Calculated properties

CuNiPtO4 (space group Imma); r2SCAN+U; mass density: 8.31 g cm⁻³; N(EF): 0.414 per eV per atom
FeOsO4 (space group P-421m); r2SCAN+U; mass density: 8.06 g cm⁻³; decomposition energy (negative if stable): 7 meV/atom